Crystal, Symmetry, System, Functional, Remark, Result
gas-phase dissociative ionization e⁻ + α-terpinene → C7H9⁺ (SMILES CC1=CC=[C]CC1) + iPr + 2 e⁻, -, "parent molecule: 1-isopropyl-4-methyl-1,3-cyclohexadiene", B2GP-PLYP-D3(BJ)//ωB97X-D3(BJ), this method's mean absolute error is over its lab check's limit; a ground state's spin is unsure, 0 K thermochemical threshold energy 11.61 eV
Rh on Ta's site in amorphous Ta36Si14N50, -, mean over sites, PBEsol on r²SCAN geometries, not checked against measurements; a learned potential made the glass; only 1 site gave a value; sites were chosen for an easy hop of the host's atom, vacancy exchange barrier with a neighboring Ta vacancy 1.29 eV
SiH3 adsorbed on Ni-terminated δ-Ni2Si(100) (axes b < a < c) precovered with 1.9 (EtCp) per nm², -, 1.57 nm² cell, optB88-vdW//rev-vdW-DF2, the same calculation in rev-vdW-DF2 missed its lab check on clean surfaces, formation energy referenced to gas-phase SiH4 and H2 -0.97 eV
Si-I, -, "point defect Mg_Si, charge -1, spin 1/2, about C3v symmetry, nucleus: Mg with 4 Si at 2.49 to 2.66 Å, part of the defect, 2.66 Å from the atom with the most spin", PBEsol on HSE06 geometries, -, magnesium-25 quadrupole coupling constant eQV_zz/h 11.3 MHz; integrated spin magnetization in the atom's Voronoi volume 0.086 electrons
ordered Hf0.5Zr0.5O2, P-1, "point defect Ta_i, ordered alloy, chemical potentials referenced to the elemental phases", rev-vdW-DF2 with HSE06 band edges, a lower state may be missing; an unsure finite-size correction; not checked against measurements, "formation energy with the Fermi level at midgap 2.32 eV; energetically most favorable charge state, Fermi level halfway between VBM and CBM 4 e"
dissociation of adsorbed Al(C2H5)3F into adsorbed Al(C2H5)3 and F on the Al/Rh-terminated RhAl(110) surface, -, -, harmonic transition-state theory on rev-vdW-DF2, this method missed its lab check on barriers, "log10 of the site-normalized backward rate constant in s⁻¹ at unit coverages, 300 °C 10.8"
methylated amorphous SiO2 with 2.8 Si-CH3/nm² and 1.4 OH/nm² (model of SiOCH), -, "reaction O-H* + Hf(NMe2)4 → O-Hf(NMe2)3* + HNMe2 (Hf(NMe2)4 = tetrakis(dimethylamido)hafnium) at a full inhibitor layer of acetic acid (bound by AcOH + OH* → C2H3O2* + H2O; 0.7 per nm²), simulation cell cross-section 1.45 nm²", r²SCAN+rVV10, not checked against measurements; one patch of a glass that a learned potential made; the slab may have a lower form; the top may be a constrained point on the way into the layer, ΔE‡ relative to the separated reactants -0.26 eV
InGaZnO4, P2/m, "Mg on Zn's site next to a vacancy of O, with its cations ordered, on the O site with 3 In + 1 Zn neighbours at a mean 2.12 Å, net spin 1 μB at charge +1 and 0 μB at charge 0, in a metastable form at charge 0", DD-r²SCAN, one charge is never the lowest (negative U); the pair isn't bound at some charges, ΔQ (+1/0) 3.73 amu^½ Å; maximum atomic displacement between charge states +1 and 0 0.18 angstrom
reaction MoCl5(NH2)(g) + e⁻ → MoCl5⁻(g) + NH2⁺(g) + e⁻, -, -, PBE0-D3(BJ)//ωB97X-D3(BJ), not checked against measurements, 0 K thermochemical threshold energy 8.38 eV
Cu, Fm-3m, "pair of substitutional Cl and P atoms on the Cu sublattice, 108 atoms in the defect-free supercell", PBEsol on rescaled r²SCAN geometries, "not checked against measurements; the two sharing one site, which wasn't tried, may be lower; only an order of magnitude, with no vibrational entropy", log10 of the equilibrium association constant K = [XY]/([X][Y]) in dilute solution at 100 °C (pair and free-solute concentrations per host atom) 3.3; log10 of the equilibrium association constant K = [XY]/([X][Y]) in dilute solution at 400 °C (pair and free-solute concentrations per host atom) 2.4
amorphous Si3N4 with 4.3 NH2 and 4.3 NH per nm², -, "reaction [CHO2]* + MoO2Cl2 → Cl* + [CHO2]MoO2Cl at a full inhibitor layer of HCOOH (bound by HCOOH + NH2* → CHO2* + NH3; 4.3 per nm²), 1.16 nm² cell, gas at 10 Pa", transition-state theory on optB88-vdW//r²SCAN+rVV10, "not checked against measurements; from a constrained structure, not a true saddle; its edge-sharing tetrahedra may be unusually reactive; one patch of a glass that a learned potential made; the slab has a lower form; with estimated vibrations", Arrhenius activation energy of the reaction from the adsorbed state at 400 °C 0.55 eV; base-10 logarithm of the unimolecular rate constant from the adsorbed state in s⁻¹ at 400 °C 9.1; log10 γ (γ = reaction probability per collision) at 400 °C -3.0
cyclo[CCHCH(O)CHCHCH]_ads → cyclo[CCCH(O)CHCHCH]_ads + H_ads at the iridium (211) surface, -, -, optB88-vdW//rev-vdW-DF2, not checked against measurements, ΔEr (each adsorbed species calculated separately) -0.24 eV